First-principles data

Task: estimate the RPBE result for Nb migration along the hcp Ru (11$\bar{2}$1)[1$\bar{1}$00] symmetric tilt GB (remark: the same calculation in r2SCAN missed its lab check).
Answer: segregation energy from its most stable site in bulk Ru (negative if bound) -0.32 eV